At the r2SCAN level, VTaGe4 in No. 12 (remark: without LO-TO splitting) shows a top optical phonon of 252 cm⁻¹. At the SCAN+rVV10 level, Ag10InSn in No. 12 shows an energy of formation of -0.01 eV per atom. According to r2SCAN+D3(BJ), H2AlI5 in No. 1 has a mean electron mass of 1.19 electron masses. At the PBEsol level, TaVPd10 in No. 12 (on the lattice of HfTaPd10) (remark: without LO-TO splitting) shows a top optical phonon of 224 cm⁻¹. At the HSE12s level, YTiCu2 in No. 123 shows a density of states within about 0.2 eV of the Fermi level of 0.513 states/eV per atom, a spin polarisation near the Fermi level of -9.93 % and a largest spin moment on one atom of 1.152 μB. At the rigid-ion Morse (force field) level, ilmenite-type ZnTiO3 (+1.5% uniaxial strain along [0001]) shows an energy relative to the unstrained cell of 1.778 meV/atom and a uniaxial stress, positive in tension of 3.647 GPa. According to PBEsol, Ba2Ag2S2Se in No. 12 (+3% biaxial strain in the (001) plane, other dimensions held) has a lowest optical phonon at the zone centre (negative if imaginary) of 35.40 cm⁻¹. According to HSE06+BSE, Li5NBr2 in Immm has a binding energy of the lowest direct exciton of 0.640 eV, an energy of the lowest bright exciton of 2.969 eV and a refractive index at 589 nm with excitons of 2.166. At the r2SCAN+D3(BJ) level, Cu2MoBr6 in No. 148 shows a lowest optical phonon at the zone centre (negative if imaginary) of 45.50 cm⁻¹. At the r2SCAN level, Hg4ZnS5 in No. 160 shows a lowest optical phonon at the zone centre (negative if imaginary) of 17.90 cm⁻¹, a mean lattice thermal conductivity at 300 K of 0.670 W/(m K), a lattice thermal conductivity across the c axis at 300 K of 0.724 W/(m K) and a mean lattice thermal conductivity at 300 K with a single isotope of each element of 0.673 W/(m K). At the PBEsol level, Mg6InSn in P-6m2 shows a resistivity at 300 K of 13.8 μΩ cm. At the PET-MAD-S 1.6 (machine-learned potential) level, SrCdZn2Sn in No. 44 shows a volume of 23.5 Å³ per atom. At the evGW0@r2SCAN level, In2GeTe in I-42d shows a theoretical band gap of 0.46 eV. At the r2SCAN+SOC level, ZrV2C2 in No. 166 (on the lattice of TaV2C2) shows a density of states within about 0.2 eV of the Fermi level of 0.386 states/eV per atom. According to r2SCAN, M-fergusonite LuNbO4 (+1.6% uniaxial strain along [100]) has a longest distance from Lu to its first shell of neighbours of 2.362 Å and a mean transverse strain of -0.633 %. At the LDA level, Mg4PtCu in No. 97 shows a volume of 17.2 Å³ per atom. At the PBEsol level, AcCuSO6 in No. 149 shows an elastic constant C44 of 61.46 GPa, a largest spin moment on one atom of 0.866 μB, a Poisson's ratio (Hill average) of 0.334, a longitudinal speed of sound in a polycrystal of 5.899 km/s, a transverse speed of sound in a polycrystal of 2.942 km/s and an elastic Debye temperature of 428.1 K. According to HSE06, CsAgBr2 in No. 166 has a theoretical band gap of 3.55 eV. At the DD-RSH-CAM level, In2SnGeTe6 in No. 157 shows a theoretical band gap of 0.88 eV. At the r2SCAN level, HfPt2Au in No. 139 shows a lattice constant a of 4.066 Å, a lattice constant c of 8.057 Å, a density of 19.08 g/cm³, a mean distance to the nearest neighbour of 2.862 Å, a shortest distance from Au to its first shell of neighbours of 2.862 Å and a longest distance from Au to its first shell of neighbours of 2.875 Å. At the HSE06 level, Zr2Si in No. 140 (-1.6% biaxial strain in the (001) plane) shows a density of states within about 0.2 eV of the Fermi level of 0.384 states/eV per atom, an energy relative to the unstrained cell of 8.659 meV/atom and a mean in-plane stress, positive in tension of -4.703 GPa. According to revTPSS, RuPdAl2 in No. 225 has a density of states within about 0.2 eV of the Fermi level of 0.350 states/eV per atom and a mean Fermi velocity of 4.846 10⁵ m/s. At the r2SCAN level, Pb4SnS3Se2 in No. 44 (-3% biaxial strain in the (100) plane, other dimensions held) shows an energy relative to the unstrained cell of 21.42 meV/atom and a mean in-plane stress, positive in tension of -4.490 GPa. According to r2SCAN, RbNa2Sc3S6 in No. 8 (remark: doubtful) has a hole mass (harmonic mean over directions) of 0.591 m_e.